formula	space group	system	functional	remark	result
freestanding HfO$_{2}$ membrane with (011) faces and 4 cation layers, derived from the polar oIII polymorph (Pca2_1)	-	polar axis along c, clean surfaces	r2SCAN+rVV10	not checked against measurements; it may have no barrier to the lower form; only metastable	average metal–oxygen bond distance for O bonded to 2 cations at the positively poled surface 1.99 Å; average net atomic charge (Bader) of oxygen with 2 cation neighbors at the polarization's positive face -1.26 e; average metal–oxygen bond distance for O bonded to 3 cations at the positively poled surface 2.13 Å; average net atomic charge (Bader) of oxygen with 3 cation neighbors at the polarization's positive face -1.33 e
interstitial F at the metastable form of the coincidence interface of tetragonal MoSi2(110) with O-terminated α-quartz SiO2(0001)	-	lowest-energy interstitial site, 1 solute per 1.59 nm², 9:7 surface-cell coincidence, twist 19°, SiO$_{2}$ strain 4.4% and 4%	r2SCAN	not checked against measurements; an idealized interface, with no sites tried inside the SiO2; the partner has distorted; the clean interface may be only metastable; the host has moments that may be an artifact	segregation energy relative to an interstitial site in bulk MoSi$_{2}$ (negative = favourable) -7.00 eV
β-Si3N4(0001) with 6.0 NH2 and 6.0 NH per nm²	-	C atom (bonded to H, 2 C and Mg; one of 7 alike) of intact adsorbed MgCp2, coverage 0.67 per nm²	HSE06 ΔSCF on r2SCAN+rVV10 geometries	its lab check passed, but had no case like this; partly dissociated, with a bond stretched by over 18%	C 1s core ionization energy (relative to the vacuum level of the surface with no adsorbate, calibrated using one experimental peak) 288.02 eV
a-Al$_{2}$O$_{3}$ slab with 7.2 surface OH per nm²	-	Mo(CO)6 adsorbed on a full inhibitor layer of methanethiol (bound by MeSH + OH* → CH3S* + H2O; 4.5 per nm²), less one molecule per cell,, slab cell with a surface area of 1.11 nm²	ωB97M-V//r2SCAN+rVV10	not checked against measurements; includes a rearrangement of the surface; one patch of a glass that a learned potential made; the slab has a lower form	E$_{ads}$ of the molecule (negative = bound) -0.79 eV
sinoite (Si$_{2}$N$_{2}$O)	-	V$_{N}$–V$_{Si}$ complex, charge +1, spin 1, about C1 symmetry, nucleus: Si with 2 O at 1.63 to 1.64 Å and 2 N at 1.72 to 1.93 Å, part of the defect, 3.31 Å from the atom with the most spin	PBEsol on HSE06 geometries	the isotropic part lacks core polarization	A$_{iso}$(²⁹Si) -9.11 MHz; axial spin-dipolar term b of the ²⁹Si A-tensor (A∥ = a$_{iso}$ + 2b) -1.57 MHz
H2O adsorbed on α-cristobalite SiO2(101) with 4.9 Si-H per nm²	-	coverage 0.61 per nm², intact	r2SCAN+rVV10	not checked against measurements	adsorption energy, negative when adsorption is favourable -0.28 eV
amorphous InGaZnO$_{4}$ with a low mass density of 5.24 g cm⁻³	-	In atom (bonded to 5 O at 2.01 to 2.48 Å), sample 6, generated by quenching, no defect introduced	r2SCAN with semicore states	such values missed their lab check, which had only other elements; a learned potential made the glass	¹¹⁵In quadrupolar coupling constant C_Q 436 MHz
adsorbed Ta(CH$_{3}$)I$_{4}$ + adsorbed H → adsorbed TaI$_{4}$ + adsorbed CH$_{4}$ on Al-terminated Al$_{3}$Ta(110)	-	-	r2SCAN+rVV10//rev-vdW-DF2	the same calculation in rev-vdW-DF2 missed its lab check	barrier height from the separately adsorbed reactants 0.94 eV
Ruddlesden-Popper Sr3Ti2O7 with 1 La for Sr and 1 Sc for Ti in 2 formula units	-	lowest arrangement found, stress-free, space group P1, the ideal Ruddlesden-Popper cell's axes a ≤ b	PBEsol	not checked against measurements	cell parameter a 3.927 Å; unit-cell edge length b 3.940 Å; unit-cell edge length c 20.286 Å; V$_{f}$.u. 156.95 Å3; average cation–anion–cation bond angle between linked octahedra 171.0 degrees; maximum absolute deviation of the lattice angles α, β, γ from 90° 0.3 degrees
loss of one F atom from adsorbed SiHF to the surface, forming SiH* and F*, on Si-terminated CoSi$_{2}$(111)	-	-	optB88-vdW//rev-vdW-DF2	not checked against measurements	energy of reaction with all species adsorbed separately 0.29 eV
gas-phase reaction SnH3Me → SnH2Me + H	-	-	a collision-limit estimate on CCSD(T)//PBE0-D3(BJ)	not checked against measurements	upper limit of log10 k∞ (k∞ in s⁻¹) at 200 °C -18.3; upper limit of log10 k∞ (k∞ in s⁻¹) at 300 °C -12.1; upper limit of log10 k∞ (k∞ in s⁻¹) at 400 °C -7.7
InAl$_{7}$N$_{8}$	Cm	point defect B$_{i}$, ordered alloy	HSE06	a lower state may be missing; this method missed its lab check on levels	free-to-bound emission linewidth at 300 K (hole capture in charge state +2) 0.79 eV